Calculated properties

According to HSE06, tetragonal Rb$_{2}$CaMgSb$_{2}$ (P$\bar{4}$m2) (on the lattice of Rb2CaMgBi2) has a C$_{33}$ of 20.96 GPa, a C$_{44}$ of 8.50 GPa, an isotropic Poisson ratio (VRH) of 0.215, an isotropic aggregate V$_{P}$ of 2.994 km/s, a polycrystalline shear wave velocity of 1.803 km/s and a Debye temperature from elastic wave velocities of 174.3 K. At the r²SCAN level, trigonal Sc$_{2}$CuGa$_{3}$ (P3m1) shows a C$_{33}$ of 150.3 GPa, a C$_{44}$ of 80.22 GPa, an isotropic Poisson ratio (VRH) of 0.204, an isotropic aggregate V$_{P}$ of 5.655 km/s, a polycrystalline shear wave velocity of 3.449 km/s and a Debye temperature from elastic wave velocities of 439.4 K. According to HSE06, hexagonal NiWAs$_{2}$ (P6$_{3}$/mmc) (on the lattice of NiWP2) has a C$_{33}$ of 467.2 GPa, a C$_{44}$ of 228.4 GPa, an isotropic Poisson ratio (VRH) of 0.318, an isotropic aggregate V$_{P}$ of 6.342 km/s, a polycrystalline shear wave velocity of 3.279 km/s and a Debye temperature from elastic wave velocities of 461.9 K. At the rev-vdW-DF2 level, LiGeBiTe3 (P3m1) shows a C$_{33}$ of 48.73 GPa, a C$_{44}$ of 18.89 GPa, an isotropic Poisson ratio (VRH) of 0.254, an isotropic aggregate V$_{P}$ of 3.097 km/s, a polycrystalline shear wave velocity of 1.780 km/s and a Debye temperature from elastic wave velocities of 190.1 K. At the PBEsol level, tetragonal La$_{2}$Ru$_{3}$CoAl$_{4}$ (P$\bar{4}$m2) shows a C$_{33}$ of 158.6 GPa, a C$_{44}$ of 9.33 GPa, an isotropic Poisson ratio (VRH) of 0.394, an isotropic aggregate V$_{P}$ of 4.565 km/s, a polycrystalline shear wave velocity of 1.906 km/s and a Debye temperature from elastic wave velocities of 243.7 K. At the r²SCAN level, hexagonal YAuSi (P6$_{3}$/mmc) (on the lattice of YCuSi) shows a C$_{33}$ of 157.6 GPa, a C$_{44}$ of 75.63 GPa, an isotropic Poisson ratio (VRH) of 0.314, an isotropic aggregate V$_{P}$ of 5.251 km/s, a polycrystalline shear wave velocity of 2.732 km/s and a Debye temperature from elastic wave velocities of 343.5 K. At the r²SCAN level, hexagonal CaPd$_{3}$Si$_{2}$ (P6/mmm) shows a C$_{33}$ of 267.7 GPa, a C$_{44}$ of 60.97 GPa, an isotropic Poisson ratio (VRH) of 0.310, an isotropic aggregate V$_{P}$ of 5.547 km/s, a polycrystalline shear wave velocity of 2.912 km/s and a Debye temperature from elastic wave velocities of 376.6 K. At the r²SCAN level, tetragonal YRh$_{2}$Al$_{2}$ (I4/mmm) shows a C$_{33}$ of 173.4 GPa, a C$_{44}$ of 32.32 GPa, an isotropic Poisson ratio (VRH) of 0.399, an isotropic aggregate V$_{P}$ of 5.060 km/s, a polycrystalline shear wave velocity of 2.078 km/s and a Debye temperature from elastic wave velocities of 268.8 K.